Within vdW-DF-C09, rhombohedral Pd3AuP8 (space group R-3) is found to have a DOS within ~0.4 eV of EF of 0.351 states/eV per atom.